DFT results

r2SCAN+rVV10 predicts that O₅Ru₂ [C2/c] has a net magnetic moment μ of 0.00 μB/atom.
r2SCAN+rVV10 gives AsCuF₇Sr [P1̄] (remark: the magnetic order is undecided) a net magnetic moment μ of 0.10 μB/atom.
DFT (r2SCAN) predicts that Si₂Zr₃ [P4/mbm] has a net magnetic moment μ of 0.00 μB/atom.
r2SCAN+rVV10 predicts that C₂In [P2₁/m] has a net magnetic moment μ of 0.00 μB/atom.